Computed values

At the optB86b-vdW on r2SCAN geometries level, platinum diffusing by the vacancy mechanism in Mo$_{2}$C (Pbcn) (on the Mo site, paired with a V_Mo, axes a < c < b) (remark: the same calculation in r2SCAN missed its lab check) shows an E$_{a}$ for diffusion at constant c$_{v}$ of 2.30 eV.

At the PBEsol at r2SCAN's lattice level, a carbon dopant on an oxygen site complexed with a titanium dopant on a zirconium site in monoclinic ZrO$_{2}$ (net charge +4, oxygen site of coordination number 3, defect symmetry C1) (remark: the structure may be metastable in r2SCAN) shows an average distance between the defect C atom and 2 neighboring O atoms of 1.289 Å.

According to r2SCAN+rVV10 on rescaled PBEsol geometries, atomic H_ads on the (111) face of Ir (Fm$\bar{3}$m) (H adsorbed at the close-packed B step (triangular microfacet) of unreconstructed stepped (332) with 12.5 Å wide terraces, coordinated to 1 edge Ir, one adsorbate every 8.1 Å along the step) (remark: not checked against measurements) has a relative energy ΔE with respect to the most favorable terrace site of -0.04 eV.

At the r2SCAN+rVV10 level, a C atom (bonded to 3 H and C) of intact adsorbed BuPO3H2 on bare Ru(0001) (coverage 0.63 per nm²) shows a minimum C–H bond length of 1.09 Å, a longest C–H bond of 1.10 Å, a bond distance R(C–C) of 1.52 Å and a vertical position with respect to the top non-H surface atom prior to adsorption of 3.4 Å.

At the PBEsol level, the band of the scissor of SiH2 bonded to two O (one mode per cell) at the reacting site after the step O-H* + O-SiH2(NHtBu)* → (O)2SiH2* + tBuNH2 (earlier: SiH2(NHtBu)2 binds at O-H and loses NHtBu as tBuNH2) on amorphous InGaZnO4 with 6.9 OH per nm² (1.2 nm² cell) (remark: not checked against measurements; one small patch, and a learned potential made the glass; the product may have lower forms; rough, from few k-points) shows an in-plane IR intensity per cell (x + y) of 190 km/mol.

At the HSE06-D3(BJ)//r2SCAN+rVV10 level, the etch step (*Si)(*SiF)SiF2 + H2O(g) → (*Si)SiF2(OH) + *SiHF (H2O breaking the Si-Si chain bond; once the site has reacted with 1 F2) on Si(110) surface with each topmost Si atom bonded to one F atom (periodic slab with a lateral area of 1.25 nm²) (remark: its k-points omit Γ, so the gap may be too wide) shows a computed pre-reaction bandgap of the thin slab with surface states of 2.45 eV, a highest occupied orbital energy of the initial slab on the absolute vacuum scale of -7.45 eV, a lowest unoccupied level of the slab relative to the vacuum level before reaction of -4.99 eV, a computed E$_{g}$ of the thin slab at the TS, surface states included of 1.89 eV and a computed E$_{g}$ of the thin slab with adsorbed products, surface states included of 2.47 eV.

At the transition-state theory on r2SCAN+rVV10 level, the reaction P-O + HBr → P-Br + H-O of one molecule with one P-O bond in borophosphosilicate glass (Si$_{28}$B$_{6}$P$_{4}$O$_{75}$, B:P:Si = 3:2:14) (at a representative 1.58 Å P–O bond, with the attacked P coordinated by 4 O, and the leaving O by 1 B and 1 P at 140° to that bond) (remark: not checked against measurements; the glass is a bond-switching model; the highest of 2 saddles; no tunnelling or back reaction) shows a log10(A/s⁻¹) at 25 °C (ZPE term included in A) of 12.4, a log10(A/s⁻¹) at 400 °C (ZPE term included in A) of 12.6 and a log10(A/s⁻¹) at 900 °C (ZPE term included in A) of 12.6.

At the ωB97M-V/C-PCM//B3LYP-D4 level, the aqueous oxidation of the Si-H bond of Si-H on the dimer of a nine-atom cage cut from Si(100) and capped with H (a cluster model of silicon) by peracetic acid with HF (3 further explicit waters, etchant at 1 mol/L, its parts already together, an alternative to the lowest path found, multistep oxidation) (remark: this method missed its lab check) shows a Δ‡G at 25 °C (greatest increase from the reactants or any preceding local minimum) of 146.1 kJ mol⁻¹.

At the transition-state theory on r2SCAN+rVV10 level, a single W atom adsorbed on the Au(111) surface at a biaxial tensile strain of 1.5% (remark: not checked against measurements; the adatom is metastable, as it's lower once it enters or rearranges the surface; only a scale, as the barrier is under 3 kT) shows a per-path rate constant for hopping in the lowest-barrier direction at 100 °C of 1.4e+11 s⁻¹, a per-path rate constant for hopping in the lowest-barrier direction at 250 °C of 3.1e+11 s⁻¹ and a per-path rate constant for hopping in the lowest-barrier direction at 400 °C of 4.8e+11 s⁻¹.

According to r2SCAN+rVV10, a surface Al atom (bonded to F and 3 N; 1.7 Å below the adsorbate-free surface's top heavy atom; one of 2 alike) beside intact adsorbed MoO2Cl2 on AlN(0001) with 3/4 ML of F (1 ML = one per top-layer Al atom) (surface coverage 1.00 nm⁻²) (remark: the slab has an unscreened polarization field; a bond of the surface opens) has a d(Al–F) of 1.65 Å, a minimum Al–N bond length of 1.90 Å and a longest Al–N bond of 1.91 Å.

At the HISS level, interstitial O in amorphous Ga-Zn oxide (Ga:Zn = 2:1) (at a site where it rests at charge 0 as a peroxide ion, with O bonded to Ga at 1.90 Å, and O bonded to Zn at 2.05 Å, Zn at 2.08 Å, Ga at 2.19 Å, Fermi level at the conduction band minimum, against ½O2) (remark: a learned potential made the glass; not checked against measurements, and a related check on crystals missed; one site in one model) shows a charged-state formation energy (q = 0) of 0.88 eV.

According to TASK on r2SCAN geometries, cubic BN (F-43m) with O/(O+N) = 1.56% (1.3×10²¹ cm⁻³) (non-SOC calculation, ordered array of neutral impurities, host at its undoped r2SCAN lattice constants) (remark: not checked against measurements) has a band-unfolding weight on the Fermi surface of 70 %, an O-derived fraction of the band at the Fermi level E$_{F}$ of 5.5 % and a host band weight on the substitution site before doping (at the Fermi surface) of 0.6 %.

According to HSE06 on r2SCAN geometries, a Ga atom (bonded to 4 O; 3.81 Å from the defect) at an O vacancy (charge +2; the missing O was bonded to 1 Ga and 2 Zn; nearest metals Zn at 2.1 Å, Zn at 2.3 Å, Ga at 2.9 Å, Zn at 3.1 Å and Zn at 3.2 Å) in a-In–Ga–Zn–O with cation ratio In:Ga:Zn = 1:1:4 (remark: such values missed their lab check; a learned potential made the glass) has a ⁷¹Ga NMR quadrupolar coupling parameter C_Q of -13.5 MHz.

At the rev-vdW-DF2 level, CH$_{2}$CCH(a) → CHCCH(a) + H(a) on HfN(100)-Hf/N (remark: this method missed its lab check) shows an E$_{a}$ from the adsorbed reactant of 1.25 eV.

According to RPBE//r2SCAN+rVV10, the etch step (*N)2(*NH)GeF + HF(g) + H2O(g) → (*N)2GeF2···*NH2 + H2O(g) (HF adding across the Ge-N back bond (to *NH), with H2O as the proton's relay; Ge in place of the reacting Si atom) on β-Si$_{3}$N$_{4}$(0001) with 6.0 × 10¹⁴ NH$_{2}$/cm² and 6.0 × 10¹⁴ NH/cm² (periodic slab with a lateral area of 1.50 nm²) (remark: not checked against measurements; a proton is already shared or passed in the adsorbed state) has an E$_{coads}$ (both molecules before reaction, negative when bound) of -0.61 eV.

At the r2SCAN (VASP) level, oxygen on an arsenic site at a coherent twin boundary (CTB) on (111) in GaAs (F$\bar{4}$3m) (rotation twin, q = +1) (remark: not checked against measurements; uncertain by about 0.005 eV from the potential step across the fault) shows a dopant segregation energy at the site closest to the fault plane, taken from the side of the polar fault with the lower dopant energy, negative values meaning segregation is favored of -0.051 eV.